Computed values

With r2SCAN meta-GGA, we obtain for Ba₂InTe₄ (#11) a lattice parameter a of 8.384 Å, a b-axis length of 6.812 Å and a lattice constant c of 9.970 Å.

Calculations on Cs₂RbGaF₆ (#225) with r2SCAN meta-GGA yield a lattice parameter a of 9.155 Å. In experiments on Cs2RbGaF6 (Fm-3m), a = 9.129 Å (cubic Fm-3m).

With r2SCAN meta-GGA, we obtain for Au_Ag in Ti₄AgC₃ (#194) (Au doping level: 25%) a lattice parameter a of 3.072 Å, a lattice constant c of 23.80 Å, an average distance from the impurity site to the 12 nearest atoms of 2.971 Å and a ΔV/V (per-atom volumes) of -0.329 %.

Calculations on Ti substituting for Cd in chalcopyrite CdGeP2 (I-42d) (1 in 8) with HSE06 hybrid DFT yield a lattice parameter a of 5.757 Å, a lattice constant c of 10.82 Å, an average distance from the impurity site to the 4 nearest atoms of 2.505 Å and a ΔV/V (per-atom volumes) of -0.385 %.

Calculations on Al₈P₅As₃ (#6) with HSE06 hybrid DFT yield a lattice parameter a of 7.856 Å, a b-axis length of 3.927 Å, a lattice constant c of 11.77 Å, a density of 2.890 g/cm3, an average nearest-neighbor distance of 2.386 Å and a cell angle beta (conventional cell) of 109.5 deg.

With r2SCAN meta-GGA, we obtain for Te_B in hexagonal HfB₂ (1/16 substitution) a lattice parameter a of 3.222 Å, a lattice constant c of 3.595 Å, an average distance from the impurity site to the 3 nearest atoms of 2.168 Å and a ΔV/V (per-atom volumes) of 9.010 %.

With r2SCAN meta-GGA, we obtain for Sn substituting for Sc (site 2 of 2) in Sc2S3 (Fddd) (1 in 16) a lattice parameter a of 7.461 Å, a b-axis length of 10.47 Å, a lattice constant c of 22.13 Å, an average distance from the impurity site to the 6 nearest atoms of 2.646 Å and a ΔV/V (per-atom volumes) of 1.189 %.

With r2SCAN meta-GGA, we obtain for Ga_Hg in Mg₂CdHgSe₄ (#121) (1/4 substitution) a lattice parameter a of 6.079 Å, a lattice constant c of 11.94 Å, an average distance from the impurity site to the 4 nearest atoms of 2.521 Å and a ΔV/V (per-atom volumes) of -0.345 %.

Calculations on MnCo2Al (Fm-3m) with r2SCAN meta-GGA yield a lattice parameter a of 5.661 Å. In the lab, it shows a = 5.756 Å (bulk).

Calculations on a (010)-cut slab of Sc₃In₂Se₆ (slab thickness of about 12 Å, surface indexed in the ordered cell) with DFT (PBEsol) yield a lattice parameter a of 6.658 Å, a b-axis length of 7.429 Å, an average nearest-neighbor distance of 2.659 Å and a vertical height h between the lowest and highest atoms of 9.978 Å.

Calculations on Mn_Co (next to 4 Sc and 4 Zr) in Sc₂ZrCo₃ (#164) (1/18 substitution) with DFT (PBEsol) yield a lattice parameter a of 4.387 Å, a lattice constant c of 10.73 Å, an average distance from the impurity site to the 8 nearest atoms of 2.685 Å and a ΔV/V (per-atom volumes) of -0.283 %.

Calculations on HfIn15Bi16 (I-4m2) with DFT (PBEsol) yield a lattice parameter a of 9.841 Å and a lattice constant c of 19.13 Å.

With r2SCAN meta-GGA, we obtain for SrW4O12 (Im-3m) a lattice parameter a of 7.680 Å.

With r2SCAN meta-GGA, we obtain for K_Ca in orthorhombic CaGeO₃ perovskite (K doping level: 25%) a lattice parameter a of 5.312 Å, a b-axis length of 7.467 Å, a lattice constant c of 5.312 Å, an average distance from the impurity site to the 8 nearest atoms of 2.638 Å and a ΔV/V (per-atom volumes) of 1.725 %.

With r2SCAN meta-GGA, we obtain for Sn_Sb (site 3 of 3) in Al₈P₂As₃Sb₃ (#8) (1/6 substitution) a lattice parameter a of 27.10 Å, a b-axis length of 4.057 Å, a lattice constant c of 7.170 Å, an average distance from the impurity site to the 4 nearest atoms of 2.623 Å and a ΔV/V (per-atom volumes) of -0.018 %.

With r2SCAN meta-GGA, we obtain for Mn2Cr3AlSe8 (R-3m) a lattice parameter a of 7.558 Å and a lattice constant c of 18.41 Å.

Calculations on N_O in BeO (#223) (1/24 substitution) with r2SCAN meta-GGA yield a lattice parameter a of 4.648 Å, an average distance from the impurity site to the 4 nearest atoms of 1.672 Å and a ΔV/V (per-atom volumes) of 0.394 %.

Calculations on Ga₇P₆As (#146) with r2SCAN meta-GGA yield a lattice parameter a of 10.25 Å and a lattice constant c of 9.493 Å.

With DFT (PBEsol), we obtain for RbK₂NbO₄ (#121) a lattice parameter a of 5.923 Å, a lattice constant c of 9.969 Å, a density of 3.044 g/cm3, an average nearest-neighbor distance of 2.169 Å and a shortest interatomic distance of 1.857 Å.

Calculations on Al_Ni in NiBiF₅ (#15) (1/4 substitution) with DFT (PBEsol) (remark: not the ground state) yield a lattice parameter a of 9.097 Å, a b-axis length of 6.585 Å, a lattice constant c of 7.828 Å, an average distance from the impurity site to the 6 nearest atoms of 1.825 Å and a ΔV/V (per-atom volumes) of 0.662 %.

With r2SCAN meta-GGA, we obtain for Pd_Au (site 2 of 2) in Au₃O₄ (#14) (1/12 substitution) a lattice parameter a of 3.940 Å, a b-axis length of 9.022 Å, a lattice constant c of 5.649 Å, an average distance from the impurity site to the 4 nearest atoms of 2.029 Å and a ΔV/V (per-atom volumes) of -1.386 %.

Calculations on Al_Zn in Be₃ZnO₄ (#121) (1/4 substitution) with r2SCAN meta-GGA yield a lattice parameter a of 4.033 Å, a lattice constant c of 7.895 Å, an average distance from the impurity site to the 4 nearest atoms of 1.791 Å and a ΔV/V (per-atom volumes) of 1.299 %.

With r2SCAN meta-GGA, we obtain for B_P (next to 4 Sc, 4 Ti and 1 Zr) in ScZrTi₂P₂ (#107) (1/10 substitution) a lattice parameter a of 3.693 Å, a lattice constant c of 14.37 Å, an average distance from the impurity site to the 9 nearest atoms of 2.597 Å and a ΔV/V (per-atom volumes) of -1.106 %.

With DFT (PBEsol), we obtain for CuCo₃Al₂ (#123) a lattice parameter a of 2.824 Å, a lattice constant c of 8.357 Å, a density of 7.335 g/cm3, an average nearest-neighbor distance of 2.429 Å and an average distance from Cu to its 8 nearest neighbors of 2.424 Å.